hexagonal Mo-Ni compound MoNi3 [P6_3/mmc] was studied in DFT (PBEsol), where its C33 equals 454.7 GPa, its C44 equals 83.02 GPa, its Poisson's ratio νH in the Hill approximation equals 0.323, its polycrystalline longitudinal elastic wave velocity vl equals 6.306 km s⁻¹, its aggregate shear-wave velocity VS equals 3.224 km s⁻¹ and its Debye temperature from elastic constants equals 476.7 K.
Within DFT-LDA, tetragonal Ta-Cu-Al compound TaCu2Al [P4/mmm] is found to have a near-Fermi-level density of states (DOS, window half-width ≈ 0.2 eV) of 0.687 states/eV per atom and a mean Fermi velocity ⟨vF⟩ of 3.561 10⁵ m/s.